Formula	Symmetry	Method	Result
YBr2F	P63/mmc	r²SCAN+rVV10	hole mass (in the ab plane) 3.4 m_e; hole mass (along c) 0.53 m_e
rhombohedral Na₂TeCl₆	R3̄	r²SCAN+rVV10	hole mass (in the ab plane) 13 m_e; hole mass (along c) 7.3 m_e
tetragonal Sr₈Sb₅Br	I4̄	r²SCAN+rVV10	hole mass (in the ab plane) 0.57 m_e; hole mass (along c) 0.84 m_e
orthorhombic Y₂BaTe₄	Pnma	r²SCAN+rVV10	hole mass (along a) 0.25 m_e; hole mass (along c) 0.95 m_e; hole mass (along b) 1.6 m_e
orthorhombic AgYBaTeSe₂	Cmcm	r²SCAN+rVV10	hole mass (along a) 0.25 m_e; hole mass (along c) 0.80 m_e; hole mass (along b) 2.6 m_e
CsO3	P21/c	r²SCAN	hole mass (at 14° from [101]) 16 m_e; hole mass (along b) 20 m_e; hole mass (at 6° from [10−1]) 28 m_e
monoclinic Mg₂Ag₂SeO₆	C2/m	r²SCAN	hole mass (at 5° from [10−1]) 1.1 m_e; hole mass (along b) 1.9 m_e; hole mass (at 15° from [101]) 8.0 m_e
Na4PdU3N8	C2/m	r²SCAN	hole mass (along a) 1.7 m_e; hole mass (along b) 2.7 m_e; hole mass (normal to the ab plane) 18 m_e
rhombohedral ReBa₂TlO₆	R3̄	r²SCAN	hole mass (in the ab plane) 0.69 m_e; hole mass (along c) 0.85 m_e
TlPuSiS4	P-1	r²SCAN+rVV10	hole mass (at 2° from the normal to the ac plane) 11 m_e; hole mass (at 4° from a) 39 m_e
tetragonal ZnK₃F₅	I4/mcm	r²SCAN	hole mass (in the ab plane) 4.8 m_e
rhombohedral Tl₃F₄	R3̄m	r²SCAN	hole mass (in the ab plane) 6.8 m_e; hole mass (along c) 8.6 m_e